formula & space group & system & theory & remark & surface energy [J/m2] \\
\hline
(112) In₃La₂Sn₃ surface & Pmmm & - & r²SCAN & - & 0.6 \\
(001) ordered CsSe₀.₅S₀.₅ surface & Imm2 & - & r²SCAN & - & 0.1 \\
(100) BSc₃Sn surface & Pm-3m & - & r²SCAN & - & 1.4 \\
(113) Al₅NiY surface & P4/mmm & without spin polarization & r²SCAN & - & 1.4 \\
(100) Ga₂Gd₃Ni₆ surface & Im-3m & - & r²SCAN & - & 1.6 \\
Ba2Pd3 & Cmce & (011) surface & r²SCAN & - & 0.7 \\
(110) Sn₂U surface & Cmmm & - & r²SCAN & - & 1.0 \\
MgPtIn & Pnma & (101) surface & r2SCAN+rVV10 & perhaps lowered by a distortion & 1.1 \\
(130) MnNa₂Se₂ surface & Ibam & - & r²SCAN & - & 0.4 \\
(100) AuIrTe₄ surface & P2/m & - & r2SCAN+rVV10 & - & 0.5 \\
alacranite (As₈S₉) & P2/c & (10-2)-oriented surface & r2SCAN+rVV10 & - & 0.2 \\
(11-20) CdPtSm surface & P-62m & - & r²SCAN & - & 1.1 \\
(0001) LaNiP₂Sc surface & P6₃mc & without spin polarization & r²SCAN & - & 1.6 \\
(110) Li₃Nd₃O₁₂W₂ surface & Ia-3d & - & r²SCAN & - & 1.0 \\
(10-11) rhombohedral Ba₂BiO₆Ta surface & - & - & r2SCAN+rVV10 & - & 0.9 \\
(100) BNbRu surface & Pmma & - & r²SCAN & - & 3.0 \\
(212) Al₂TiZn surface & P4/mmm & - & r2SCAN+rVV10 & - & 2.0 \\
SrIr4In2Ge4 & I-42m & (310) surface & r²SCAN & may be polar & 1.4 \\
(331) Heusler AlNi₂Ta surface & - & without spin polarization & r²SCAN & - & 2.3 \\
Sr3AsN & Pm-3m & (100) surface & r²SCAN & may be polar & 0.8 \\
(001) BOsTa surface & Pmma & - & r2SCAN+rVV10 & - & 3.7 \\
(103) ordered BeTe₀.₅Se₀.₅ surface & I-42d & - & r2SCAN+rVV10 & - & 0.8 \\
(101) orthorhombic perovskite BaS₃Zr surface & - & - & r2SCAN+rVV10 & may be polar & 0.8 \\
(001) Cr₇Se₈ surface & C2/m & - & r²SCAN & - & 0.6 \\